We ran DFT-PBEsol on a (110) film of TiIrO4 (about 9 Å thick ({100} on the underlying tetragonal axes), with Se for the outermost O) and found that its mean distance to the closest neighbouring atom is 1.965 Å, its separation of the outermost nuclei along the surface normal is 10.69 Å and its distance from a substituent to the closest unsubstituted atom of the slab is 2.339 Å. We ran DFT (r2SCAN) on the (100) surface of BaSr2CaSb2O (I4mm) (12.3 Å film) and found that its mean distance to the closest neighbouring atom is 2.784 Å, its z_max − z_min of the slab's atomic positions is 10.58 Å and its minimum distance between any two atoms is 2.261 Å. When a (100)-oriented Pd2Nb surface (I4/mmm) (6.7 Å film) is calculated with DFT (r2SCAN), the mean distance to the closest neighbouring atom is 2.631 Å, the z_max − z_min of the slab's atomic positions is 4.979 Å and the minimum distance between any two atoms is 2.602 Å. When the (100) surface of Hf5In2 (C2/m) (18.9 Å film) is calculated with DFT-PBEsol, the mean distance to the closest neighbouring atom is 2.979 Å, the z_max − z_min of the slab's atomic positions is 17.25 Å and the minimum distance between any two atoms is 2.890 Å. When a (010)-oriented Ti2Ga2O7 surface (P21/c) (9.8 Å film) is calculated with hybrid DFT (HSE06), the mean distance to the closest neighbouring atom is 1.821 Å, the z_max − z_min of the slab's atomic positions is 8.889 Å and the minimum distance between any two atoms is 1.726 Å. We ran DFT (r2SCAN) on the (0001) surface of Ta3Se4 (P63/m) (8.5 Å film) and found that its mean distance to the closest neighbouring atom is 2.552 Å, its z_max − z_min of the slab's atomic positions is 7.406 Å and its minimum distance between any two atoms is 2.430 Å. We ran DFT-PBEsol on a (10-11)-oriented Mn6ZrGe6 surface (P6/mmm) (7.7 Å film) and found that its mean distance to the closest neighbouring atom is 2.477 Å, its z_max − z_min of the slab's atomic positions is 6.365 Å and its minimum distance between any two atoms is 2.393 Å. We ran DFT (r2SCAN) on a (110)-oriented Ni4Rh surface (I4/m) (11.9 Å film) and found that its mean distance to the closest neighbouring atom is 2.452 Å, its z_max − z_min of the slab's atomic positions is 10.92 Å and its minimum distance between any two atoms is 2.423 Å. We ran DFT (r2SCAN) on the (010) surface of TiTaMo3 (Fmm2) (6.8 Å film) and found that its mean distance to the closest neighbouring atom is 2.697 Å, its z_max − z_min of the slab's atomic positions is 4.681 Å and its minimum distance between any two atoms is 2.674 Å. When a sheet of Cu2SnCl6 (R-3) (1 layer) is calculated with HSE06+D3, the mean distance to the closest neighbouring atom is 2.281 Å, the separation of the outermost nuclei along the surface normal is 2.878 Å and the unit cell dimension a is 6.447 Å. We ran DFT-PBEsol on a film, in (100) orientation, of ScCaSe2 (about 8 Å thick ({110} on the underlying cubic axes), with Ba for the outermost Ca) and found that its mean distance to the closest neighbouring atom is 2.722 Å, its separation of the outermost nuclei along the surface normal is 6.725 Å and its distance from a substituent to the closest unsubstituted atom of the slab is 3.038 Å. When a (100)-oriented NiRh3 surface (I4/mmm) (3.7 Å film) is calculated with DFT-PBEsol, the mean distance to the closest neighbouring atom is 2.491 Å, the z_max − z_min of the slab's atomic positions is 1.765 Å and the minimum distance between any two atoms is 2.486 Å. We ran DFT-PBEsol on the (001) surface of AgF3 (Pnma) (8.4 Å film) and found that its mean distance to the closest neighbouring atom is 1.940 Å, its z_max − z_min of the slab's atomic positions is 8.064 Å and its minimum distance between any two atoms is 1.871 Å. When a (010)-oriented NiGeP3 surface (Cc) (10.6 Å film) is calculated with DFT (r2SCAN), the mean distance to the closest neighbouring atom is 2.213 Å, the z_max − z_min of the slab's atomic positions is 9.147 Å and the minimum distance between any two atoms is 2.092 Å. When a (001)-oriented SnCdO2 surface (P21/m) (15.3 Å film) is calculated with DFT (r2SCAN), the mean distance to the closest neighbouring atom is 2.134 Å, the z_max − z_min of the slab's atomic positions is 13.10 Å and the minimum distance between any two atoms is 2.011 Å. When a (001)-oriented Sn4Pt3 surface (C2/m) (10.8 Å film) is calculated with DFT (r2SCAN), the mean distance to the closest neighbouring atom is 2.677 Å, the z_max − z_min of the slab's atomic positions is 8.791 Å and the minimum distance between any two atoms is 2.619 Å.